clean Cu(111), bis(tert-butylimido)bis(dimethylamido)molybdenum adsorbed, 1.48 nm² cell | rev-vdW-DF2//r2SCAN+rVV10 (remark: this method missed its lab check on desorption) | non-dissociative adsorption energy (negative if bound): -1.24 eV
formation of the O⁺ fragment ion from gaseous SiO(OH)⁺ by neutral loss of Si(OH) | ωB97M-V//ωB97X-D3(BJ) (remark: not checked against measurements) | ΔE_diss(0 K): 10.32 eV
aminated monoclinic HfO₂(001) with 3.8 × 10¹⁴ cm⁻² bridging NH₂ and 3.8 × 10¹⁴ cm⁻² bridging OH, Br atom (bonded to Hf of the surface; accepting an H bond from N, accepting 2 H bonds from O) of reacted HBr (split into Br (on Hf) and H (on O)), coverage 0.95 per nm² | HSE06 ΔSCF on r2SCAN+rVV10 geometries (remark: not checked against measurements; the surface is metastable, as it has a lower form; other products may be lower) | Br 3d5/2 binding energy shift relative to Br bonded to H in gas-phase HBr: -4.53 eV
single Ti_Ru defect on a site 2.3 Å under the stepped (101̄5) surface of Ru | r2SCAN+rVV10 on rescaled rev-vdW-DF2 geometries (remark: the same calculation in rev-vdW-DF2 missed its lab check on pure metals) | Ti-for-Ru substitution energy vs. solid titanium and ruthenium: -1.71 eV | energy of segregation from the corresponding site 3.9 Å deep to this site (negative if favorable): -0.42 eV
transition state of the gas-phase silylation Ru(EtCp)2 + SiH4 → Ru(EtCp)(SiH3) + EtCpH, singlet path, step 2 of 2; EtCpH: 1-ethylcyclopentadiene | ωB97X-D3(BJ) | imaginary-mode wavenumber (magnitude): 767 1/cm | length of the additional Ru-H bond between the two reactants: 1.65 Å | Ru–H Mayer BO (additional inter-reactant bond): 0.51 | net Hirshfeld charge on the first reactant moiety: 0.22 e
NbCl₅ on α-quartz SiO₂(0001) with 9.7 geminal silanols per nm², coverage 0.70 per nm², intact | rev-vdW-DF2//r2SCAN+rVV10 (remark: the same calculation in r2SCAN+rVV10 missed its lab check) | E_slab+ads − E_slab − E_ads,free: -0.74 eV
gaseous GeH3(SMe), name: (methanethiolato)germane | CCSD(T)//ωB97X-D3(BJ) (remark: not checked against measurements) | vertical ionization potential: 9.04 eV | adiabatic ionisation potential (AIP): 8.78 eV
β-silicon carbide, Au incorporated on the Si sublattice (Au(Si)) | DD-RSH-CAM (remark: a charge may not be stable) | maximum stable charge state: 2 e | lower limit of the stable charge states: -2 e
the gas-phase ligand exchange Al(CH3)2Cl + SiCl4 → Al(CH3)Cl2 + SiCl3CH3 | transition-state theory with Eckart tunneling on PBE0-D3(BJ)//ωB97X-D3(BJ) (remark: not checked against measurements) | log10 of the high-pressure-limit rate constant (cm³ molecule⁻¹ s⁻¹) at 100 °C: -27.0 | log10 of the high-pressure-limit rate constant (cm³ molecule⁻¹ s⁻¹) at 200 °C: -24.6 | log10 of the high-pressure-limit rate constant (cm³ molecule⁻¹ s⁻¹) at 300 °C: -22.9 | log10 of the high-pressure-limit rate constant (cm³ molecule⁻¹ s⁻¹) at 400 °C: -21.8
gaseous MoCl2(NH2), name: amidodichloromolybdenum | ωB97M-V without VV10//ωB97X-D3(BJ) (remark: not checked against measurements) | average static electronic dipole polarizability: 11.8 Å3
gaseous HfMeCl3, name: trichloro(methyl)hafnium | ωB97M-V without VV10//ωB97X-D3(BJ) (remark: not checked against measurements) | average static electronic dipole polarizability: 14.0 Å3
P on a Ni site at the Σ9 (221)[11̄0] symmetric tilt grain boundary of CsCl-structured NiAl, substituting on the most compressed Ni site, one solute atom per 0.74 nm² | r2SCAN meta-GGA (remark: not checked against measurements) | segregation energy E_seg (zero: solute substituting in bulk NiAl, negative: bound): -1.68 eV
Bi-doped Si (Fd-3m, 9.2×10²⁰ cm⁻³, 1.85 at.% substitutional Bi), periodic array of neutral dopants, at the undoped r2SCAN lattice, no spin-orbit coupling | HSE06 on r2SCAN geometries (remark: not checked against measurements) | number of free electrons per dopant atom: 1 | calculated Eg (undoped host): 1.149 eV
hexagonal lanthana (space group P3̄m1), Mn incorporated on the La sublattice (Mn(La)), net spin 2 μB at charge +4 and 1 μB at charge +3 | r2SCAN meta-GGA (remark: the spin is unsure; may be a broken-symmetry spin state; one charge would lose its carrier to a band) | mass-weighted displacement ΔQ between charge states +4 and +3: 3.38 amu^½ Å | max. atomic displacement, +4/+3: 0.28 Å
surface reaction Al(CH₃)₂I_ads → Al(CH₃)I_ads + CH₃_ads over Mo(111) | rev-vdW-DF2 (remark: this method puts whole depositions too far uphill) | reaction energy at infinite separation of the adsorbed species: 0.04 eV
diffusion of the Co vacancy along the Σ9 (221)[1-10] symmetric tilt grain boundary in fluorite CoSi2 | r2SCAN meta-GGA (remark: not checked against measurements) | defect formation energy at the boundary minus that of the same defect in bulk CoSi₂: -0.75 eV